First-principles data

Task: estimate the r2SCAN meta-GGA result for Ca2Zn2CuAl (Cmcm).
Answer: DOS within ~0.4 eV of EF 0.432 states/eV per atom, modulus of rigidity (Hill average) 37.18 GPa, polycrystalline Young's modulus (Hill) 92.43 GPa, ν_VRH 0.243, longitudinal sound velocity vl (polycrystalline) 5.024 km s⁻¹ and vt (polycrystal) 2.927 km s⁻¹

Q: What does r2SCAN meta-GGA give for As_P in BaPd2PSb (Fmmm) (substituted fraction x = 1/6)?
A: The DOS within ~0.4 eV of EF is 0.397 states/eV per atom.

Q: What does r2SCAN+D3(BJ)-ATM give for Sn_Ga (site 3 of 4) in Mg2ZnGa9 (P4/mmm) (substituted fraction x = 1/18)?
A: The DOS within ~0.4 eV of EF is 0.322 states/eV per atom.

Q: What does HSE12s+SOC give for Ta substituting for Ca in CaIrAl4Si2 (P4/mmm) (1 in 4)?
A: The DOS within ~0.4 eV of EF is 0.254 states/eV per atom.